First-principles data

We ran DFT-r2SCAN on AgIrO6V [P-31c] and found that its DOS at EF with SOC is 0.25 per eV per atom.

We ran DFT-r2SCAN on Sr2Cu3AuSb4 [P-4m2] and found that its DOS at EF with SOC is 0.32 per eV per atom.

When BiLaRh3 [Imma] is calculated with DFT-r2SCAN, the DOS at EF with SOC is 0.46 per eV per atom.

When AuSc2Zn [P4/mmm] is calculated with DFT-r2SCAN, the DOS at EF with SOC is 0.38 per eV per atom.

We ran DFT-r2SCAN on HfLaPd2 [P4/mmm] and found that its DOS at EF with SOC is 0.72 per eV per atom.

When Mg4MnPt15 [P4/mmm] is calculated with DFT-r2SCAN, the DOS at EF with SOC is 0.88 per eV per atom and the binding energy per atom relative to free atoms (SOC included) is 4.94 eV atom⁻¹.

When Au6CaPd [P4/mmm] is calculated with DFT-r2SCAN, the DOS at EF with SOC is 0.36 per eV per atom.

When Ni4PtY [F-43m] is calculated with DFT-r2SCAN, the DOS at EF with SOC is 1.00 per eV per atom and the binding energy per atom relative to free atoms (SOC included) is 4.95 eV atom⁻¹.